Computed values

tetragonal K₂ZnI₂F₂ (I4/mmm, No. 139)
functional: optB86b-vdW
net magnetization: 0.00 μB/atom